DFT results

Compound; System; Functional; Result
the first intermediate in the aqueous cleavage of the Si-Si bond of SiH(OH)-SiH2 in the ring SiH(OH)(SiH2)3 (a cluster model of amorphous silicon) by F⁻; "3 further explicit waters, etchant at 1 mol/L, associative path; at this point: adduct"; ωB97M-V/SMD//B3LYP-D4; "Wiberg bond index (WBI) for the Si-Si bond to the departing group 0.70; intrinsic atomic orbital partial charge on the central silicon atom 0.97 e; IAO charge on the leaving Si -0.04 e; WBI of the newly formed Si–F bond 0.40"
second transition state in the aqueous cleavage of the Si-Si bond of Si(OH)3-SiH3 (a cluster model of silicon) by F⁻; "4 further explicit waters, etchant at 1 mol/L, associative path; at this point: Si-Si breaks"; ωB97M-V/SMD//B3LYP-D4; "Wiberg bond index (WBI) for the Si-Si bond to the departing group 0.26; intrinsic atomic orbital partial charge on the central silicon atom 1.89 e; IAO charge on the leaving Si -0.25 e"
first transition state in the aqueous cleavage of the Si-Si bond of SiH(OH)-SiH2 in the ring SiH(OH)(SiH2)4 (a cluster model of amorphous silicon) by OH⁻; "3 further explicit waters, etchant at 1 mol/L, direct path with no adduct; at this point: Si-O forms, Si-Si breaks and H transfer"; ωB97M-V/SMD//B3LYP-D4; "Wiberg bond index (WBI) for the Si-Si bond to the departing group 0.86; intrinsic atomic orbital partial charge on the central silicon atom 0.80 e; IAO charge on the leaving Si 0.08 e; Wiberg bond index (WBI) for the incipient Si–O bond 0.20"
second transition state in the aqueous oxidation of the Si-Si bond of SiH2F-SiH3 (a cluster model of silicon) by HO2⁻; "3 further explicit waters, etchant at 1 mol/L, multistep oxidation; at this point: Si-O forms and Si-O breaks"; ωB97M-V/SMD//B3LYP-D4; "Wiberg bond index (WBI) for the Si-Si bond to the departing group 0.95; intrinsic atomic orbital partial charge on the central silicon atom 0.86 e; IAO charge on the leaving Si 0.46 e; Wiberg bond index (WBI) for the incipient Si–O bond 0.04"